Calculated properties

Q: What does DFT (r2SCAN) give for an O atom (bonded to 3 In; 3.49 Å from the defect) at interstitial H (charge -1; as H on metal; nearest metals Ga at 1.7 Å, Zn at 1.8 Å, Zn at 2.6 Å, In at 3.0 Å and Ga at 3.1 Å) in a-InGaZnO4 obtained at a quenching rate of 270 K ps⁻¹ (remark: not checked against measurements; a learned potential made the glass; usually not the lowest form at this charge; without the cell's charged background, about 0.2 eV higher per unit of positive charge; with the core hole its sign may differ)?
A: The initial-state O 1s binding-energy shift (relative to its element's mean in the defect-free film) is -0.46 eV and the initial-state O 1s binding-energy shift (relative to the same atom without the defect) is -0.07 eV.